Simulation summary

Formula & Space group & System & Theory & Remark & Result \\
\hline
Ge3Si3N8 & Pm & Al substituting for Ge (site 3 of 3), 1 in 6 & WC & doubtful: the moment doesn't fit the electron count, so bands are partly filled on this k-mesh & net spin moment of the cell 0.746 μB; largest spin moment on one atom 0.217 μB \\
orthorhombic PtSi & Pnma & - & DFT-PBEsol & - & density of states within about 0.4 eV of the Fermi level 0.239 states/eV per atom \\